{"compound": "AlAg6", "space_group": "#12", "method": "MACE-MPA-0 (machine-learned potential)", "volume per atom [A^3/atom]": 17.6}
{"compound": "CaSrSb", "space_group": "#139", "system": "at 4 gigapascals", "method": "MACE-MPA-0+D3(BJ) (machine-learned potential)", "volume per atom [A^3/atom]": 30.0}
{"compound": "GaCoCuSc", "space_group": "#216", "method": "SevenNet-0 (machine-learned potential)", "remark": "without LO-TO splitting", "maximum zone-center phonon frequency (no LO-TO splitting) [cm-1]": 216}
{"compound": "silver(III) oxide", "space_group": "#43", "system": "biaxial ε∥ = -3%, (100) plane", "method": "r2SCAN", "computed energy band gap [eV]": 0.72}
{"compound": "In3AlS2Se4", "space_group": "#1", "method": "r2SCAN", "crystallographic density Dx [g/cm³]": 4.444, "average distance from each atom to its closest neighbor [Å]": 2.393, "a-axis length [Å]": 6.966, "cell parameter along the b axis [Å]": 6.995, "cell parameter along the c axis [Å]": 7.724, "average nearest-neighbor distance around Al (CN = 4) [Å]": 2.379}
{"compound": "alpha-tin", "system": "uniaxially strained by -3% along [110]", "method": "SCAN", "average DOS within approximately ±0.2 eV of the Fermi level [states/eV per atom]": 0.082}
{"compound": "InZnMo4C2", "space_group": "#187", "method": "PET-MAD-S 1.6 (machine-learned potential)", "softest optical mode frequency at q = 0 (negative if unstable) [cm-1]": 65.33}
{"compound": "AlPt5Hf", "space_group": "#123", "method": "PBEsol", "formation energy per atom [eV per atom]": -0.95}